r²SCAN predicts that ScRuGe in P$\bar{6}$2m has a B$_{0}$ of 160 GPa. HSE predicts that LuAl3SiC4 in P3m1 has a cell volume per atom of 12 Å³/atom. r²SCAN predicts that Y$_{5}$Ga$_{3}$ in P6$_{3}$/mcm has a D$_{calc}$ of 5.11 g/cm³, a formation energy with respect to competing phases of 29 meV/atom, a cohesive energy of the solid of 4.24 eV per atom and a Fermi-level density of states of 0.90 per eV per atom. HSE gives tetragonal spinel Zn$_{2}$GeO$_{4}$ a calculated electronic band gap of 3.7 eV. Experiment gives Zn2GeO4 (R-3) a band gap of 4.9 eV (300 K). r²SCAN+rVV10 predicts that the (11$\bar{2}$0) SrAl$_{2}$O$_{4}$ surface in P6$_{3}$22 (remark: the crystal distorts in a learned potential) has an E$_{vac}$ − E$_{VBM}$ (semilocal DFT) of 6.46 eV and a depth of the conduction band minimum below the vacuum level in semilocal DFT of 2.47 eV. r²SCAN predicts that YCoC$_{2}$ in Amm2 has a formation energy from the elements of -0.4 eV per atom. r²SCAN gives CeFeB$_{4}$ in Pbam a formation energy from the elements of -0.5 eV per atom. r²SCAN+rVV10 gives Al$_{2}$(CN$_{2}$)$_{3}$ in R$\bar{3}$c a cell volume per atom of 10 Å³/atom. r²SCAN+rVV10 gives SbSiTe3 in R-3 a B$_{0}$ of 25 GPa. r²SCAN predicts that Sr$_{3}$Ni$_{6}$Sb$_{4}$P$_{2}$ in Immm has a formation energy from the elements of -0.7 eV per atom. r²SCANh predicts that ErY$_{7}$Ta$_{24}$N$_{48}$ in Cm (remark: 4f moments left out) has a magnetic moment of 0.0 μ_B/atom. HSE predicts that LaAg(CO$_{3}$)$_{2}$ in C2/c has a calculated minimum direct band gap of 4.98 eV, a calculated energy gap including spin-orbit interaction of 4.91 eV, a D$_{calc}$ of 4.30 g/cm³ and a formation energy with respect to competing phases of 23 meV/atom. r²SCAN predicts that the (010) Ca$_{2}$CdO$_{3}$ surface in Cmcm has a surface energy γ of 0.8 J/m^2. r²SCAN predicts that the (100) antifluorite Rh$_{2}$P surface has a surface energy γ of 2.0 J/m^2. r²SCAN gives Zr$_{2}$RhCu in P2$_{1}$/m a cell volume per atom of 18 Å³/atom. G0W0 from r²SCAN gives LaGeS3 in P21/c (start: r²SCAN) a lowest direct bandgap relative to the fundamental bandgap (one-shot GW from r2SCAN) of 0.42 eV. optB86b-vdW gives 1T-HfSe$_{2}$ a formation energy from the elements of -1.3 eV per atom. r²SCAN gives ScGe in Pnma a shear elastic modulus of 69 GPa and an elastic modulus (E) of 167 GPa. r²SCAN predicts that zinc-blende ZnO has a formation energy from the elements of -1.6 eV per atom. In the lab, ZnO (zincite, P63mc) shows a formation enthalpy of -83.7 kcal/mol (298 K). r²SCAN gives CdGa$_{2}$SnAs$_{4}$ in I$\bar{4}$2m a calculated electronic band gap of 0.2 eV. r²SCAN+rVV10 gives La$_{5}$Sb$_{4}$S in I4/m a shear elastic modulus of 35 GPa and an elastic modulus (E) of 89 GPa. r²SCAN gives Ba$_{2}$YAg$_{5}$S$_{6}$ in C2/m a B$_{0}$ of 57 GPa. RPBE gives the (012) CoNi$_{3}$Ge$_{4}$ surface in P2$_{1}$/m (remark: on (012), O next to Ge, H to Co and Ni) an E$_{ads}$(dissociated H$_{2}$O, adjacent fragments, RPBE) of -0.17 eV. RPBE predicts that the (001) surface of NbPd2Zn in P4/mmm has a RPBE ΔE$_{ads}$(*C) of 2.938 eV, a *CH$_{3}$ adsorption energy ΔE from RPBE of 1.14 eV and a RPBE adsorption energy of C relative to that of CH$_{3}$ of 1.80 eV.